Computed values

[the study of a defect (r2SCAN, against HSE06's band edges, with one trapped carrier's self-interaction removed)] Sc3IrO6 (R-3), Lu on Ir's site: ΔH_f of the defect at E_F = E_VBM + E_g/2 in its most favorable growth limit = -0.33 eV, defect formation energy E_f (most stable site, E_F at mid-gap, growth conditions favoring the defect) = -0.33 eV
[the study of a defect (r2SCAN, against HSE06's band edges, with one trapped carrier's self-interaction removed)] Zn2TiO4 (P4322), interstitial Be: ΔH_f of the defect at E_F = E_VBM + E_g/2 in its most favorable growth limit = 0.06 eV, ΔE_f of the interstitial (E_F at mid-gap, μ of the pure element) = -2.62 eV
[the study of a defect (r2SCAN, against HSE06's band edges)] orthorhombic TaHfN3 (Pnma), Al-on-Hf substitution: ΔH_f of the defect at E_F = E_VBM + E_g/2 in its most favorable growth limit = 3.00 eV
[the study of a defect (r2SCAN, against HSE06's band edges)] tetragonal Sn2BeMgP4 (I-4), Co in an interstitial position: ΔH_f of the defect at E_F = E_VBM + E_g/2 in its most favorable growth limit = 2.85 eV, ΔE_f of the interstitial (E_F at mid-gap, μ of the pure element) = 1.45 eV
[the study of a defect (r2SCAN+rVV10, against HSE06's band edges)] tetradymite-type Bi2Te2Se, Cl in an interstitial position: ΔH_f of the defect at E_F = E_VBM + E_g/2 in its most favorable growth limit = 1.68 eV, ΔE_f of the interstitial (E_F at mid-gap, μ of the pure element) = 0.24 eV
[the study of a defect (r2SCAN, against HSE06's band edges)] orthorhombic Sc2Se3 (Fddd), Mg-on-Sc substitution: ΔH_f of the defect at E_F = E_VBM + E_g/2 in its most favorable growth limit = 0.20 eV
[the study of a defect (r2SCAN, against HSE06's band edges)] zinc blende GeSi, Sc-on-Si substitution: ΔH_f of the defect at E_F = E_VBM + E_g/2 in its most favorable growth limit = 3.13 eV
[the study of a defect (r2SCAN, against HSE06's band edges)] hexagonal ZnCaOS (P6_3mc), In-on-Ca substitution: ΔH_f of the defect at E_F = E_VBM + E_g/2 in its most favorable growth limit = 0.59 eV
[the study of a defect (r2SCAN, against HSE06's band edges, with one trapped carrier's self-interaction removed)] rhombohedral Mg3TeO6 (R-3), H in an interstitial position: ΔH_f of the defect at E_F = E_VBM + E_g/2 in its most favorable growth limit = 0.69 eV
[the study of a defect (r2SCAN, against HSE06's band edges, with one trapped carrier's self-interaction removed)] MgZnSi2As4 (I-4), Ag on Zn's site: ΔH_f of the defect at E_F = E_VBM + E_g/2 in its most favorable growth limit = 0.32 eV
[the study of a defect (r2SCAN, against HSE06's band edges)] X2-Y2SiO5, Mg in an interstitial position: ΔH_f of the defect at E_F = E_VBM + E_g/2 in its most favorable growth limit = 0.37 eV, ΔE_f of the interstitial (E_F at mid-gap, μ of the pure element) = -0.64 eV
[the study of a defect (r2SCAN, against HSE06's band edges)] rhombohedral ZrMgO3 (R3c), Se in an interstitial position: ΔH_f of the defect at E_F = E_VBM + E_g/2 in its most favorable growth limit = 5.61 eV, ΔE_f of the interstitial (E_F at mid-gap, μ of the pure element) = 5.61 eV
[the study of a defect (r2SCAN+rVV10, against HSE06's band edges)] orthorhombic AlCa3As3 (Pnma), H in an interstitial position: ΔH_f of the defect at E_F = E_VBM + E_g/2 in its most favorable growth limit = 1.28 eV
[the study of a defect (r2SCAN, against HSE06's band edges)] orthorhombic WSnO4 (Pnna), Sb in an interstitial position: ΔH_f of the defect at E_F = E_VBM + E_g/2 in its most favorable growth limit = 1.18 eV, ΔE_f of the interstitial (E_F at mid-gap, μ of the pure element) = 1.14 eV
[the study of a defect (r2SCAN, against HSE06's band edges)] ilmenite-type SnMgO3, Pd-on-Sn substitution: ΔH_f of the defect at E_F = E_VBM + E_g/2 in its most favorable growth limit = 0.74 eV
[the study of a defect (r2SCAN, against HSE06's band edges, with one trapped carrier's self-interaction removed)] cubic Ga5Sc3O12 (Ia-3d), Hg-on-Ga substitution: ΔH_f of the defect at E_F = E_VBM + E_g/2 in its most favorable growth limit = 2.51 eV, defect formation energy E_f (most stable site, E_F at mid-gap, growth conditions favoring the defect) = 2.26 eV